DFT results

Task: estimate the LAK result for YAlO2S in P4mm (-3.6% biaxial strain in the (001) plane).
Answer: optical absorption threshold at 10 per micron 4.979 eV, R(589 nm) 12.93 %, n at 589 nm 2.123, extinction coefficient at 589 nm 0.000, n at 193 nm 2.807 and extinction coefficient at 193 nm 0.768